{"compound": "Zr3Si3N8", "space_group": "R-3m", "method": "DFT (PBEsol)", "orientationally averaged effective hole mass (harmonic average) [m_e]": 0.632, "VRH shear modulus G [GPa]": 82.62, "modulus of elasticity (Hill average) [GPa]": 221.5, "Γ-point frequency of the computational cell's topmost phonon branch [cm-1]": 874.6, "ΔH_mix relative to Si3N4 (Fd-3m) and Zr3N4 (Fd-3m) [meV atom⁻¹]": 279.7, "νH": 0.340}
{"compound": "ZnAlGaSe3Te", "space_group": "P1", "method": "SCAN+rVV10", "remark": "doubtful: the cell isn't fully relaxed", "orientationally averaged effective hole mass (harmonic average) [m_e]": 0.341}